Calculated properties

We ran DD-PBE0 on HSE06 geometries on substitutional Ti on the Zr site neighboring an O self-interstitial in monoclinic ZrO$_{2}$ (P2$_{1}$/c) (q = -1, S = 1/2, approximately C1 symmetry) (remark: this charge is never the stable one) and found that its net spin on all the O atoms is 1.04 electrons, its net spin on all the Ti atoms is 0.00 electrons and its net spin on all the Zr atoms is -0.04 electrons.
We ran finite-field PBEsol on those unreacted Si-H bonds that were held in place (3 per cell) around the step Si-H* + SiMe3(NMe2) → Si-SiMe3* + HNMe2 on hydrogen-terminated Si$_{0.5}$Ge$_{0.5}$(100) (2×1 reconstruction, one hydrogen atom at each end of every dimer) (in-plane cell area of 1.2 nm²) (remark: not checked against measurements; one random arrangement of the alloy; the product may have lower forms; each bond is taken as a local mode) and found that its summed infrared intensity of their stretches (after the step, field normal to the surface) is 30 km/mol.
When Os on Al's site in wurtzite AlN (P63mc) (charge -2, spin 3/2, about C3v symmetry) is calculated with HSE06, the net spin on all the Al atoms is 0.37 electrons, the net spin on all the N atoms is 0.65 electrons and the net spin on all the Os atoms is 1.98 electrons.
When substitutional Ge on the Al site neighboring the O vacancy in sapphire (Al$_{2}$O$_{3}$) (overall spin moment 0 μB when the defect charge is +3, 1 μB when it is +2, metastable arrangement when it is +3) is calculated with HISS (remark: one charge is never the lowest (negative U); the pair isn't bound at some charges; such values missed their lab check), the emission width at 0 K (electron capture at charge +3) is 0.73 eV and the emission width at 0 K (hole capture at charge +2) is 0.72 eV.
We ran B3LYP-D4/C-PCM on the third transition state in the aqueous cleavage of the Si-Ge bond of Si(OH)3-Ge(GeH3)3 (a cluster model of SiGe) by OH⁻ (3 further explicit waters, etchant at 1 mol/L, associative path; at this point: H transfer) and found that its Si-Ge distance (bond to the leaving group) is 3.968 Å and its magnitude of the imaginary frequency is 1340 cm-1.
When Pt on Mo's site in MoC (P-6m2) is calculated with RPBE on r2SCAN geometries (remark: not checked against measurements), the solution energy (against bulk Pt and bulk Mo) is 2.75 eV.
We ran HSE06 on substitutional In on the Sn site neighboring substitutional In on the Sn site in rutile SnO$_{2}$ (charge +1, spin 3/2, about C1 symmetry, nucleus: Sn with 6 O at 2.01 to 2.16 Å, 5.17 Å from the atom with the most spin) (remark: a lower, rearranged state exists; a state with opposed spins is lower; the ground state is unsure) and found that its net spin on the atom (in its Voronoi cell) is -0.006 electrons, its net s spin on the atom (in its PAW sphere) is -0.003 electrons, its net p spin on the atom (in its PAW sphere) is -0.007 electrons, its net d spin on the atom (in its PAW sphere) is -0.003 electrons and its net f spin on the atom (in its PAW sphere) is 0.001 electrons.
When the V_Ti–Cl complex in TiRu (Pm$\bar{3}$m) (Cl coordination: 8 Ru + 5 Ti, vacancy E$_{f}$ included, Cl ref.: HCl with H$_{2}$ evolved, Ti ref.: pure element) is calculated with r2SCAN (remark: not checked against measurements), the solution energy (without zero-point energy) is 5.69 eV and the solution energy (with zero-point energy) is 5.67 eV.
We ran r2SCAN+rVV10 on rescaled r2SCAN geometries on the V_Co–C complex in TiCo (Pm$\bar{3}$m) (relative to the vacancy-free host, C adjacent to 2 Co and 4 Ti, CH$_{4}$ as C source and H$_{2}$ as by-product, pure Co as reservoir for the removed Co) (remark: not checked against measurements; run without spin, though r2SCAN and PBEsol would make the crystal ferromagnetic; a site further from the vacancy may bind it more) and found that its solution energy (without zero-point energy) is 0.99 eV and its solution energy (with zero-point energy from r2SCAN) is 0.44 eV.
When defect complex V_O + 2 H near the heterointerface of an amorphous La$_{2}$O$_{3}$ film on amorphous SiO$_{2}$ (a-SiO$_{2}$ side of interface 1, d = 1.6 Å) is calculated with HSE06 (remark: one site in one model; a metastable level; this method missed its lab check), the transition level above valence band of amorphous La2O3 (+1/0) is 0.25 eV.
When the reaction O(surface) + 2 HCl(g) → 2 Cl(surface) + H2O(g) on hexagonal La$_{2}$O$_{3}$(0001), initially bare, with 1.7 O per nm² each replaced by 2 Cl (surface area of 1.20 nm² per cell) is calculated with RPBE//r2SCAN+rVV10 (remark: not checked against measurements), the mean reaction energy (from zero up to this coverage) is -1.80 eV and the mean reaction energy (from 0.8 per nm² up to this coverage) is -1.84 eV.
When the removal of one surface atom as TaO2(g) on Ta(110) slab, initially bare, with O surface coverage of 19.6 atoms per square nanometre (surface area of 0.92 nm² per cell) is calculated with rev-vdW-DF2//r2SCAN+rVV10 (remark: not checked against measurements; a rebuilt layer, which a real surface needn't reach; an upper bound), the removal energy (at the easiest site found, with any ligands taken from the surface) is 9.29 eV.
When gaseous Cu(acac)(NH3) (name: (acetylacetonato)(ammine)copper) is calculated with G0W0@ωB97X-D3(BJ)//ωB97X-D3(BJ) (remark: not checked against measurements), the binding energy of occupied level 13 (counted from the highest, with levels of like energy grouped) is 13.8 eV, the binding energy of occupied level 14 (counted from the highest, with levels of like energy grouped) is 14.5 eV, the binding energy of occupied level 15 (counted from the highest, with levels of like energy grouped) is 15.3 eV, the binding energy of occupied level 16 (counted from the highest, with levels of like energy grouped) is 15.5 eV, the binding energy of occupied level 17 (counted from the highest, with levels of like energy grouped) is 16.7 eV and the binding energy of occupied level 18 (counted from the highest, with levels of like energy grouped) is 18.1 eV.
When an O atom (bonded to 2 In, 1 Ga and 1 Zn at 1.85 to 2.24 Å) in amorphous In-Ga-Zn oxide (In:Ga:Zn = 2:3:1) (defect-free, quenched sample 3) is calculated with LAK on r2SCAN geometries (remark: such values missed their lab check; a learned potential made the glass), the quadrupole coupling C_Q of ¹⁷O is -2.56 MHz.
We ran G0W0@ωB97X-D3(BJ)//ωB97X-D3(BJ) on gaseous CoI2 (name: cobalt diiodide) (remark: not checked against measurements) and found that its binding energy of occupied level 1 (counted from the highest, with levels of like energy grouped) is 10.0 eV, its binding energy of occupied level 2 (counted from the highest, with levels of like energy grouped) is 10.1 eV, its binding energy of occupied level 3 (counted from the highest, with levels of like energy grouped) is 10.3 eV, its binding energy of occupied level 4 (counted from the highest, with levels of like energy grouped) is 10.4 eV, its binding energy of occupied level 5 (counted from the highest, with levels of like energy grouped) is 10.8 eV and its binding energy of occupied level 6 (counted from the highest, with levels of like energy grouped) is 10.9 eV.
When a shorted capacitor of polar (Pca21) Hf0.5Zr0.5O2 (001) between N-ended TiN(111) electrodes (8 cation planes thick, ordered alloy, rock-salt TiN strained to fit the film, abrupt single-domain model, polarization counted from cubic fluorite, with 1 O added for each outermost cation at its top interface, polarized away from the top interface, planes counted from the interface that the polarization points away from) is calculated with r2SCAN+rVV10 (remark: not checked against measurements; an electrode reconstructed), the mean cation Bader charge in cation plane 1 is 2.66 e, the mean cation Bader charge in cation plane 2 is 2.67 e, the mean cation Bader charge in cation plane 3 is 2.67 e, the mean cation Bader charge in cation plane 4 is 2.67 e, the mean cation Bader charge in cation plane 5 is 2.67 e and the mean cation Bader charge in cation plane 6 is 2.68 e.